Ba4TiAs4 (No. 218) by HSE06 hybrid DFT → calculated band gap 1.62 eV
ordered Ba0.25Ca0.75TiO3 (No. 107) by HSE06 hybrid DFT → calculated band gap 3.64 eV
monoclinic As2Se3 (P21/c) by an optimally tuned hybrid with spin-orbit coupling → calculated band gap 2.12 eV [lab value: band gap 1.8 eV]
Sr8Bi11SbO38 (No. 3) by r²SCANh → calculated band gap 1.57 eV
LiI·H2O (No. 51) by HSE06 hybrid DFT → calculated band gap 4.81 eV
ZnGa2SiAs4 (No. 121) by HSE06 hybrid DFT → calculated band gap 1.72 eV
SrNi2Sb2 (No. 139) by HSE06 with spin-orbit coupling → calculated band gap 0.00 eV
Mg3Ag4Sn (No. 123) by r2SCAN meta-GGA → calculated band gap 0.00 eV